2H-AlN, Zr-Ti pair (Zr_Al–Ti_Al), charge 0, spin 1, about Cs symmetry, nucleus: N with 2 Al at 1.83 Å, 1 Zr at 2.03 Å and 1 Ti at 2.10 Å, 2.1 Å from the atom with the most spin / DD-PBE0 on HSE06 geometries (remark: the ground state is unsure) / ¹⁴N Fermi contact hyperfine constant -3.24 MHz / dipolar hyperfine coupling T of ¹⁴N (A∥ = A_iso + 2T) -1.26 MHz / ¹⁴N nuclear quadrupole coupling constant -1.05 MHz / Voronoi spin population of the atom 0.084 electrons